First-principles data

According to r2SCAN+U, Co2Na3O5 (P-1, triclinic) has a calculated band gap of 0.99 eV.
According to hybrid DFT (HSE06), K2TlBrF4 (P4/mmm) has a calculated band gap of 1.11 eV.
According to DFT (r2SCAN), PtNa2C2 (P-3m1, trigonal) has a calculated band gap of 0.43 eV.
At the an optimally tuned hybrid with spin-orbit coupling level, anti-CdCl2-type cesium monoxide shows a calculated band gap of 2.64 eV. Experiment gives it a band gap of 2.0 eV.
According to hybrid DFT (HSE06), Bi2RbF7 (P-3m1, trigonal) has a calculated band gap of 6.25 eV.
At the hybrid DFT (HSE06) level, CaNa4O3 (P-1, triclinic) shows a calculated band gap of 3.61 eV.
According to hybrid DFT (HSE06), ZnCl2 (P42/nmc) has a calculated band gap of 5.44 eV.
At the DFT (r2SCAN) level, TlCa2K (Fm-3m, cubic) shows a calculated band gap of 0.43 eV.
At the hybrid DFT (HSE06) level, half-Heusler ZnNaAs shows a calculated band gap of 0.68 eV.
At the hybrid DFT (HSE06) level, Li7Ag5Se6 (P1) shows a calculated band gap of 1.78 eV.
At the hybrid DFT (HSE06) level, BiAuK2 (Cmcm, orthorhombic) shows a calculated band gap of 1.42 eV.
According to DFT (r2SCAN), LuBiB2O6 (Pmn21, orthorhombic) has a calculated band gap of 4.13 eV.
According to DD-r2SCANH with spin-orbit coupling, HfTl2O3 (Cmcm, orthorhombic) has a calculated band gap of 3.25 eV.
At the DFT (r2SCAN) level, PdMg7 (Im-3m, cubic) shows a calculated band gap of 0.00 eV.
According to hybrid DFT (HSE06), SnCs4F6 (C2, monoclinic) has a calculated band gap of 5.24 eV.
According to r2SCAN+rVV10, Al2Cs2Sb2O7 (P-3m1, trigonal) has a calculated band gap of 3.94 eV.
According to DFT (r2SCAN), Si (elemental silicon) (Cmmm, orthorhombic) (no spin) has a calculated band gap of 0.68 eV. When Si (cubic, Fd-3m) is measured, the band gap is 1.11 eV.
According to hybrid DFT (HSE06), AuLi2Cl3 (R-3m, rhombohedral) has a calculated band gap of 4.33 eV.
At the DD-r2SCANH with spin-orbit coupling level, Ca5SnBr6 (C2/m) shows a calculated band gap of 2.52 eV.
According to DFT (r2SCAN), AuSrGe (P-6m2, hexagonal) (no spin) has a calculated band gap of 0.00 eV.
At the DFT (r2SCAN) level, CuK4O4 (I-4, tetragonal) shows a calculated band gap of 1.06 eV.
At the hybrid DFT (HSE06) level, MgB2C2 (P-3m1, trigonal) shows a calculated band gap of 3.01 eV.
At the DD-r2SCANH with spin-orbit coupling level, WHgPbSrO6 (R3, rhombohedral) shows a calculated band gap of 3.36 eV.
At the r2SCAN+U level, MnFeO4H (Pm, monoclinic) shows a calculated band gap of 1.55 eV.